* monoclinic HfO2, In(Hf)-La(Hf), charge -1, spin 1/2, about C1 symmetry, nucleus: O with 3 Hf at 2.05 to 2.13 Å, 2.74 Å from the atom with the most spin: r2SCAN on HSE06 geometries (remark: this charge is never the stable one) CQ(¹⁷O) 0.53 MHz, spin density integrated over the atom's Voronoi cell 0.024 electrons
* α-Al2O3 (R-3c, no. 167), Ca(Al)-Zr(Al), charge +1, spin 1/2, about C1 symmetry, nucleus: O with 4 Al at 1.86 to 1.98 Å, 2.61 Å from the atom with the most spin: r2SCAN on HSE06 geometries CQ(¹⁷O) 1.89 MHz, spin density integrated over the atom's Voronoi cell 0.035 electrons
* baddeleyite (ZrO2), Sc(Zr) center, charge 0, spin 1/2, about C1 symmetry, nucleus: O with 3 Zr at 2.04 to 2.18 Å, 2.82 Å from the atom with the most spin: r2SCAN on HSE06 geometries (remark: a lower, rearranged state exists) CQ(¹⁷O) -1.27 MHz, spin density integrated over the atom's Voronoi cell 0.057 electrons
* B1 MgO, Sc(Mg)-Ti(Mg), charge +1, spin 1, about C2v symmetry, nucleus: O with 1 Sc at 2.13 Å and 5 Mg at 2.13 Å, 4.65 Å from the atom with the most spin, mean of 2 alike: r2SCAN on HSE06 geometries CQ(¹⁷O) -0.22 MHz, spin density integrated over the atom's Voronoi cell 0.007 electrons